tetragonal In5AlP6 (space group P-4m2, No. 115), +2.4% uniaxial strain along [001], other dimensions held
functional: WC
electron effective mass: 0.05 mₑ